tetragonal VFeIr2 (space group #123) | r²SCAN | worst-axis resistivity scaling figure of merit ρ0 × λ 10.1 ×10⁻¹⁶ Ω m² | charge-current spin polarization Pj -25 %